Calculated properties

DFT (PBE) gives the (100) surface of HfZrO4 (space group Cmmm) (10.3 Å thick film) a ⟨dNN⟩ of 2.035 Å, a film thickness measured between the outermost atomic centers of 9.496 Å and a minimum interatomic distance of 1.979 Å. DFT (PBEsol) gives the (0001) surface of Fe2O3 (space group R-3c) (8.8 Å thick film) a ⟨dNN⟩ of 1.839 Å, a film thickness measured between the outermost atomic centers of 7.521 Å and a minimum interatomic distance of 1.804 Å. DFT (PBEsol) predicts that the (110) surface of Cd2SSe (space group P4/mmm) (5.5 Å thick film) has a ⟨dNN⟩ of 2.656 Å, a film thickness measured between the outermost atomic centers of 3.257 Å and a minimum interatomic distance of 2.574 Å. DFT (PBE) gives the (11-20) surface of hexagonal PdTe (10.5 Å thick film) a ⟨dNN⟩ of 2.722 Å, a film thickness measured between the outermost atomic centers of 8.374 Å and a minimum interatomic distance of 2.683 Å.